First-principles data

O(i) migration in niobium mononitride (space group No. 187) was studied in r2SCAN+rVV10 on rescaled r2SCAN geometries (remark: not checked against measurements; a lower path may have been missed), where its activation energy for migration along [001] neglecting zero-point energy equals 3.39 eV and its ZPE-corrected migration barrier in the [001] direction (ZPE from r2SCAN) equals 3.35 eV.